Simulation summary

crystal & space group & case & functional & remark & isotropic part of the ²⁹Si hyperfine tensor [MHz] & ²⁹Si anisotropic HFCC A$_{aniso}$ (A∥ = A$_{iso}$ + 2A_aniso) [MHz] \\
\hline
Si & - & carbon-hydrogen pair (C$_\text{i}$–H$_\text{i}$), charge 0, spin 1/2, about C1 symmetry, nucleus: Si with 1 C at 1.84 Å and 2 Si at 2.28 Å, with the most spin & DD-PBE0 on HSE06 geometries & the isotropic part lacks core polarization & -137 & -43.3 \\
4H-SiC & #186 & aluminum-hydrogen pair (Al$_\text{Si}$–H$_\text{i}$), 4H polytype, charge -1, spin 1/2, on the quasi-cubic site of Si, about Cs symmetry, nucleus: Si with 4 C at 1.88 to 1.89 Å, 3.98 Å from the atom with the most spin & DD-PBE0 on HSE06 geometries & this charge is never the stable one; the isotropic part lacks core polarization & -30.7 & -2.93 \\